DFT results

H12Si108 model of a-Si:H with 10% H, one Ne atom, bottleneck in one amorphous cell, ringed by 8 Si atoms, centred 1.15 Å from the closest atom of the unperturbed matrix, shortest contact d(Ne–H) = 2.02 Å by r²SCAN+rVV10 (remark: not checked against measurements; a learned potential made the glass; the top is approximate, as no saddle converged) -> barrier to permeation (highest point of the easiest path through the glass, relative to the free gas) 2.16 eV, barrier to diffusion (highest point of the easiest path through the glass, relative to the lowest site) 2.30 eV, zero-point correction to the barrier to permeation 0.04 eV